Simulation summary

compound	space group	case	theory	result
KCu2Se2	I4/mmm	-	DFT-r2SCAN	crystallographic density D_x 5.02 g/cm3; energy relative to competing phases -23 meV per atom; cohesion energy 3.39 eV per atom; density of states at the Fermi energy 0.52 per eV per atom
RbIn₅Se₈	C2/m, #12	nonmagnetic calculation	DFT-r2SCAN	crystallographic density D_x 5.31 g/cm3; cohesion energy 3.13 eV per atom